Simulation summary

crystal; symmetry; theory; remark; highest polar longitudinal optical phonon frequency [cm^-1]; experiment
F6 In1 Y1; Fm-3m; r2SCAN; has imaginary modes; 599; -
BaCa2Ti2H14; I4/mmm; r2SCAN; -; 1483; -
Hg1 P2; Pna2_1; r2SCAN; -; 464; -
WOF4 (tungsten oxytetrafluoride); I4; r2SCAN and r2SCAN+rVV10; -; 1032; -
Al1 As1 S1 Zn1; R3m; r2SCAN; -; 453; -
Ag2 Ga1 In1 O4; P-3m1; r2SCAN; -; 668; -
Ba1 O3 Zn2; Immm; r2SCAN; -; 607; -
Ruddlesden-Popper Rb3Cd2Cl7; -; r2SCAN and r2SCAN+rVV10; -; 291; -
Fe2 O5 Te1; P2_1/c; r2SCAN+U and HSE06; -; 789; -
Hf1 S1 Se1; P3m1; r2SCAN and r2SCAN+rVV10; -; 316; -
PtIn6Ge2O9; Fm-3m; r2SCAN; -; 758; -
Cu2 Ga1 In1 S4; I-42m; r2SCAN; -; 364; -
Cu1 O12 P2 Rb2 V2; P2_1/c; r2SCAN and HSE06; -; 1143; -
w-boron nitride; -; r2SCAN; -; 1300; BN (cubic, F-43m): zone-centre LO phonon 1305 cm⁻¹ (polycrystal, Raman scattering)
SnGe2O6; C2/c; r2SCAN; -; 1005; -
Au1 Na2 O2 Rb1; Pnnm; r2SCAN; -; 624; -
Ba2Cu(AsO4)2; C2/m; r2SCAN and HSE06; -; 910; -
B2 Fe1 Mn1 O6; P-1; r2SCAN+U and HSE06; -; 1409; -
orthorhombic lithium hexafluoroaluminate; -; r2SCAN; -; 737; -
β-copper pyrovanadate; C2/c; r2SCAN and HSE06; -; 1020; -
Ag2 Ge1 Mg1 S4; I-4; r2SCAN; -; 411; -
FeCO3; C2/c; r2SCAN+U and HSE06; -; 1577; -
Ni(OH)2 (nickel hydroxide); P-3m1; r2SCAN+U+rVV10 and HSE06; -; 3798; -
cubic BaF2; Fm-3m; r2SCAN; -; 340; zone-centre LO phonon 330 cm⁻¹ (fluorite, 80 K)